Simulation summary

## P-31m Ta2N(10-10) on P21/m ZrS3(001)
r2SCAN+rVV10 with HSE06 band edges results
remark: this method failed a lab check: a barrier's change between two metals on one substrate
electron barrier: 0.20 eV
hole barrier: 1.77 eV

## Al0.4375Ga0.5625N/Al0.125Ga0.875N on GaN(0001)
HSE06 with spin–orbit coupling results
electron barrier from the first layer into the second: -0.364 eV
calculated first layer's gap: 4.003 eV
calculated second layer's gap: 3.466 eV

## Ir(111)/CaSnO3(001) (orthorhombic perovskite type) stack
r2SCAN+rVV10 results
remark: this method failed a lab check: a work of adhesion's change between two substrates
work of separation: 1.83 J/m²
work of adhesion (at most twice the metal's surface energy): 1.83 J/m²
contact angle: 112 degrees

## cubic Cu3Au(110) on top of tetragonal CsAuCl3(112)
r2SCAN+rVV10 results
remark: this method failed a lab check: work of separation
work of separation: 1.64 J/m²

## chalcopyrite-type CuPN2(101) on top of cubic BP(100)
r2SCAN+rVV10 results
shortest distance across: 1.36 Å
interface dipole: 0.41 eV

## junction between Zn0.125Mg0.875S0.125Se0.875 and Zn0.875Cd0.125S0.0625Se0.9375 on a (001) GaAs substrate
HSE06 with spin–orbit coupling results
electron barrier from the first layer into the second: -0.397 eV
hole barrier from the first layer into the second: -0.758 eV
calculated first layer's gap: 3.329 eV
calculated second layer's gap: 2.173 eV

## junction between Si and Si1−xGex (x = 0.15625) on a (001) Si0.5Ge0.5 substrate
HSE06 with spin–orbit coupling results
electron barrier from the first layer into the second: 0.127 eV
hole barrier from the first layer into the second: -0.071 eV
calculated first layer's gap: 0.793 eV
calculated second layer's gap: 0.849 eV

## antifluorite K2Te(111) contacted by cubic MgPd(111)
r2SCAN+rVV10 with HSE06 band edges results
remark: this method failed a lab check: a barrier's change between two metals on one substrate
electron barrier: 0.43 eV
hole barrier: 2.35 eV

## hexagonal Ti(0001) on top of rhombohedral TiNb3O6(10-11)
r2SCAN+rVV10 results
shortest distance across: 1.93 Å
interface dipole: 0.59 eV

## cubic Si(110) on top of tetragonal CuGaS2(110)
r2SCAN+rVV10 results
work of separation: 2.19 J/m²
shortest distance across: 2.22 Å
interface dipole: 0.30 eV

## orthorhombic Ba2In2O5(100)/orthorhombic CaBr2(010)
r2SCAN+rVV10 with HSE06 band edges results
valence offset (film less substrate): 0.87 eV
conduction offset (film less substrate): -2.84 eV

## CuAu(101) on LiTaO3(10−10) (lithium niobate structure)
r2SCAN+rVV10 results
remark: this method failed a lab check: a work of adhesion's change between two substrates
work of separation: 0.73 J/m²
work of adhesion (at most twice the metal's surface energy): 0.73 J/m²
contact angle: 119 degrees

## NbAl3 on AlGaN2(0001)
r2SCAN with HSE06 band edges results
remark: this method failed its lab check
electron barrier: 1.50 eV
hole barrier: 2.68 eV

## Si with an a-Ca0.8Si0.2O1.2 overlayer
r2SCAN with hybrid band edges results
remark: a learned potential made the glass; this method failed its lab check
electron barrier: 1.657 eV
hole barrier: 3.139 eV

## cubic YZn(110) on top of cubic PbTe(100)
r2SCAN+rVV10 results
remark: this method failed a lab check: work of separation
work of separation: 1.51 J/m²

## tetragonal Ag2BaGeS4(100) on top of cubic CeO2(111)
r2SCAN+rVV10 results
work of separation: 0.49 J/m²
shortest distance across: 2.69 Å
interface dipole: 0.55 eV

## tetragonal LaOCl(001) on top of hexagonal Co(10-10)
r2SCAN+rVV10 results
remark: an idealized interface; this method failed its lab check
inverse interface capacitance with relaxed ions: -0.3 m²/F
added equivalent oxide thickness with relaxed ions: -0.1 Å

## P63/mmc BaAgSb(0001) on F-43m AlAs(111)A
r2SCAN+rVV10 with HSE06 band edges results
valence offset (film less substrate): 1.53 eV
conduction offset (film less substrate): -0.10 eV

## single-layer PtS2 supported on Tl(10-10)
r2SCAN+rVV10 with HSE06 band edges results
remark: this method failed a lab check: a barrier's change between two contacts, against spectra
electron barrier: 0.696 eV
hole barrier: 1.955 eV

## Os/CdTe(110) Schottky contact
r2SCAN with HSE06 band edges results
remark: this method failed a lab check: a barrier's change between two contacts on one III–V crystal; this method failed a lab check: a barrier's change between two nitrides or other such compounds on Si or Ge
electron barrier: 0.20 eV
hole barrier: 1.05 eV

## V(110)/YTaO4(010) (M′-fergusonite type) stack
r2SCAN+rVV10 with HSE06 band edges results
electron barrier: 1.33 eV

## Fm-3m TaC(100) on P6422 TaSi2(10-10)
r2SCAN+rVV10 results
work of separation: 2.81 J/m²
shortest distance across: 1.97 Å
contact potential: -0.07 eV

## rhombohedral Ba3W2O9(11-23)/orthorhombic Na2PtO2(001)
r2SCAN+rVV10 with HSE06 band edges results
valence offset (film less substrate): -2.86 eV
conduction offset (film less substrate): -1.13 eV

## trigonal GeO2(10-10)/cubic AlP(110)
r2SCAN+rVV10 with HSE06 band edges results
valence offset (film less substrate): -2.51 eV
conduction offset (film less substrate): 0.65 eV